Calculated properties

Within PBE0-D3(BJ) on r2SCAN+rVV10 geometries, the reaction Si-H + HCl → Si-Cl + H2 of one molecule with one Si-H bond in a-SiCN:H (39 at.% H, Si36N22C28H54) (lowest found in a search over such bonds) (remark: the same calculation in r2SCAN+rVV10 missed its lab check on reaction energies; the glass is a bond-switching model) is found to have a ΔE_rxn (vs. free molecule + empty glass, by-product removed to the gas phase, negative = favourable) of -1.19 eV.
H in an interstitial position in cadmium telluride (in its lowest form at each charge) was studied in DD-r2SCAN (remark: not checked against measurements), where its lowest principal value of the force dipole tensor at defect charge q = -1, Fermi level at the top of the valence band (positive when it dilates the crystal) equals -1.6 eV, its second-largest principal value of the elastic dipole tensor P_ij at q = -1 with the Fermi level at the valence band edge (positive sign for expansion) equals 0.1 eV and its largest elastic dipole eigenvalue at charge -1, Fermi energy at the valence-band maximum (positive if the lattice expands) equals 1.2 eV.
the gas-phase electron-impact dissociative ionization Zn(SiH3) + e⁻ → SiH3⁺ + Zn + 2e⁻ was studied in CCSD(T)//ωB97X-D3(BJ) (remark: not checked against measurements), where its thermochemical reaction threshold ΔE(0 K) equals 8.66 eV.
The reaction H* + H* → H2(g) (recombinative desorption) at neighbouring atoms of two dimers in one row (Si-H and Si-H) on otherwise clean Si(001)-2×1 with one Sb atom as the first atom's dimer partner (2.36 nm² cell) was studied in rev-vdW-DF2//r2SCAN+rVV10 (remark: r2SCAN+rVV10 missed its lab check on barriers; a bare dimer is flat rather than buckled in some state), where its activation barrier equals 2.02 eV and its E_b,rev referenced to the adsorbed products equals 0.02 eV.